DFT results

Task: estimate the LAK on r2SCAN geometries result for an O atom (bonded to 3 Ga; to 1 In and 3 Ga without the defect; 3.71 Å from the defect) at an O vacancy (charge +2; the missing O was bonded to 1 In and 2 Ga; nearest metals In at 1.9 Å, Ga at 2.0 Å, Ga at 2.1 Å, In at 3.3 Å and In at 3.4 Å) in a-In-Ga-O (cation ratio In:Ga = 1:2) (remark: such values missed their lab check; a learned potential made the glass; includes a lasting rearrangement of the glass).
Answer: electric quadrupole coupling constant C_Q of the O-17 nucleus 6.17 MHz

Task: estimate the r2SCAN + Landauer transport result for tantalum impurity at the Σ5 (210)[001] symmetric tilt boundary in fcc copper (taking the place of copper atoms, 1.17 solute atoms per square nanometre) (remark: this method missed its lab check on pure metals' clean boundaries; may not be converged).
Answer: solute contribution to the specific grain boundary resistance 0.257 fΩ m², ASR (area-specific resistance) 0.398 fΩ m², mean electron reflectivity 31.6 % and Landauer conductance per unit area 0.7923 ×10¹⁵ S/m²

Task: estimate the rev-vdW-DF2 result for the elementary step SiClF₂* + * → SiClF* + F* on TaSi₂(10-12) with Si termination (remark: not checked against measurements).
Answer: reaction energy for separately adsorbed reactants and products 0.35 eV

Task: estimate the HISS + transition-state theory with a kT/h prefactor result for a Si dangling bond (backed by three Si, a centre of the Pb family) near the interface of Si(001) surface covered with Si₂N₂O (0.8 Å into the Si from interface 1, total charge 0, reaction: Si-H + H′2 → Si-H′ + HH′) (remark: one path at one site in one model; the same calculation in HSE06 missed its lab check).
Answer: log10 k_f (k_f in s⁻¹, ZPE-corrected) at 125 °C -19.5, log10 k_f (k_f in s⁻¹, ZPE-corrected) at 400 °C -6.0, log10(k_rev/s⁻¹) with zero-point energy correction at 125 °C -21.1 and log10(k_rev/s⁻¹) with zero-point energy correction at 400 °C -7.0